Computed values

| formula | case | method | remark | transition level below conduction band (+1/-1) [eV] |
|---|---|---|---|---|
| one F atom replacing one O atom in a-InGaZnO₄ cooled at a rate of 270 K ps⁻¹ | at an O site originally bonded to Ga at 1.89 Å, Zn at 2.04 Å, Zn at 2.04 Å, Zn at 2.10 Å | HISS | a learned potential made the glass; not checked against measurements; one site in one model; may include the glass's own relaxation; includes a lasting rearrangement of the glass | -0.33 |